ThCo2Si2 in I4/mmm, (100) surface, 4.0 Å film by rVV10 → net moment 0.0 μB/atom
CuCrS2 in R3m by HSEsol → net moment 0.8 μB/atom
vanadium dioxide (VO2), thin film exposing the (100) face, ~11 Å thick, outermost O replaced by Se by r2SCAN → net moment 0.4 μB/atom
(100) RuCo6 surface in C2/m, slab thickness = 7.8 Å by PBEsol → net moment 1.4 μB/atom
(111) L12 Fe3Pt surface in Pm-3m, slab thickness = 8.5 Å by WC → net moment 2.1 μB/atom
ordered Mg0.5Cd0.5Cr2Se4 in F-43m by PBE+U → net moment 0.9 μB/atom
VSnS4 in P2/m, 2D sheet, layer count 3 by PBE+D3(BJ) → net moment 0.1 μB/atom
iron(II) chloride (FeCl2) in R-3m, 2D sheet, layer count 3 by LDA → net moment 1.3 μB/atom
(110) CrMnTe2 surface in P4/mmm, slab thickness = 11.5 Å by PBE → net moment 2.2 μB/atom
calcium ruthenium trioxide (CaRuO3) in I4/mcm by PBEsol → net moment 0.1 μB/atom
(10-10) NiFe surface in R-3m, slab thickness = 3.6 Å by PBEsol → net moment 1.8 μB/atom
monoclinic sodium nickelate by r2SCAN → net moment 0.2 μB/atom